{"compound": "NbVMoAu", "space_group": "P4/nmm", "method": "DFT (PBEsol)", "density [g/cm³]": 11.50, "signed distance to the hull of all other phases (positive above) [meV per atom]": 111, "density of states at the Fermi energy [per eV per atom]": 1.05}
{"compound": "Ni8Be3AlSi4(11-20)", "space_group": "R3", "system": "ISPIN = 1", "method": "DFT (r2SCAN)", "surface energy γ [J m⁻²]": 2.20}
{"compound": "Mn3PdF8", "space_group": "P2", "method": "r2SCAN+U", "density [g/cm³]": 4.45, "signed distance to the hull of all other phases (positive above) [meV per atom]": 22}
{"compound": "Ta3W", "space_group": "Immm", "method": "DFT (r2SCAN)", "average volume per atom [A^3/atom]": 17.4}
{"compound": "NaNiCoVO6", "space_group": "C2", "method": "r2SCAN+U", "maximum on-site magnetic moment [μB]": 2.89, "magnetic polarization J [T]": 0.29, "energy of the lowest non-ferromagnetic order relative to the ferromagnetic state [meV per magnetic atom]": -146}
{"compound": "RhVS4", "space_group": "Pnma", "method": "HSE06+D3", "remark": "the magnetic order is undecided", "net magnetization [μB per atom]": 0.33}
{"compound": "Ga3P4", "space_group": "P21", "system": "ISPIN = 1", "method": "r2SCAN+rVV10", "average volume per atom [A^3/atom]": 19.6}
{"compound": "Mn3AlN", "space_group": "Pm-3m", "method": "DFT (r2SCAN)", "K0 [GPa]": 133}
{"compound": "InGaGe2Te", "space_group": "I-4m2", "method": "r2SCAN+rVV10", "formation energy from the elements [eV atom⁻¹]": -0.13}
{"compound": "La2ScAlO6", "space_group": "P21/c", "method": "derived from the RPA on formation and cohesion (on r2SCAN's orbitals)", "RPA-calculated energy of formation per atom of oxygen [eV]": -6.18}
{"compound": "Sr2Al2O5", "space_group": "C2/c", "method": "PET-MAD, harmonic, on a structure that the potential relaxed and DFT didn't", "lowest Γ-point optical phonon frequency from a machine-learned potential (negative if imaginary) [1/cm]": -90, "maximum phonon frequency at Γ from a machine-learned interatomic potential (no NAC) [1/cm]": 914, "minimum phonon frequency over cell-doubling q-points with a machine-learned interatomic potential (negative values denote imaginary frequencies) [1/cm]": -65, "most negative phonon frequency (MLIP, 0 if no imaginary modes) [1/cm]": -90, "maximum phonon frequency (machine-learning potential) [1/cm]": 943}
{"compound": "Fe3AlC", "space_group": "R-3m", "system": "j: 0.41, double counting: fixed, bands: r2scan, kelvin: 600", "method": "r2SCAN+DMFT at 600 K with J = 0.41 eV and a fixed double counting", "spectral weight on magnetic ions normalised to the total at the poorer edge of the DMFT energy gap, assigned 0 if there is no gap or a broad band sets it [%]": 0.00}
{"compound": "HfTa2W4", "space_group": "I4/mmm", "method": "DFT (r2SCAN)", "average volume per atom [A^3/atom]": 17.1}
{"compound": "CaNb4Pd2", "space_group": "I4/mmm", "method": "DFT (r2SCAN)", "formation energy from the elements [eV atom⁻¹]": -0.27}
{"compound": "Ti2Co2In", "space_group": "P4/mbm", "method": "DFT (r2SCAN)", "calculated VBM–CBM gap [eV]": 0.00}
{"compound": "NiGe4", "space_group": "P3121", "method": "DFT (r2SCAN)", "average volume per atom [A^3/atom]": 16.7}